{"formula": "AlGa2PAs2", "sg": "P3m1, No. 156", "xc": "PBEsol", "ΔEf [eV per atom]": -0.38}
{"formula": "NiIr3Ge2Si2", "sg": "Fmm2", "xc": "r²SCAN", "ΔEf [eV per atom]": -0.30}
{"formula": "PtSn4", "sg": "Ccce", "xc": "MACE-MPA-0 (machine-learned potential)", "ΔEf [eV per atom]": -0.29}
{"formula": "Sb6Se2Te7", "sg": "C2/m, No. 12", "case": "isolated sheet, 1L", "xc": "r2SCAN+D3(BJ)", "ΔEf [eV per atom]": -0.09}
{"formula": "GaAl2InO6", "sg": "Cm, No. 8", "xc": "PBE+D3(BJ)", "remark": "doubtful: it includes the strain energy of another functional's geometry", "ΔEf [eV per atom]": -2.35}
{"formula": "AlGaS3", "sg": "R3c", "xc": "PBEsol", "ΔEf [eV per atom]": -0.85}
{"formula": "Ga4P3N", "sg": "P-43m, No. 215", "xc": "PBE", "ΔEf [eV per atom]": -0.28}
{"formula": "FeB-type LaSi", "xc": "r²SCAN", "remark": "doubtful: it includes the strain energy of another functional's geometry", "ΔEf [eV per atom]": -0.81, "measured": "formation enthalpy -130 kJ/mol (298 K)"}
{"formula": "Li2NbBiO6", "sg": "R-3", "xc": "BLYP", "remark": "doubtful: it includes the strain energy of another functional's geometry", "ΔEf [eV per atom]": -1.87}
{"formula": "Hf5CP2N2", "sg": "Cm", "xc": "PBE", "ΔEf [eV per atom]": -1.20}
{"formula": "AlMoNbC", "sg": "P-6m2, No. 187", "xc": "PET-OMAD-S (machine-learned potential)", "ΔEf [eV per atom]": -0.40}
{"formula": "TaWMo2", "sg": "P2/m", "xc": "PBE", "ΔEf [eV per atom]": -0.09}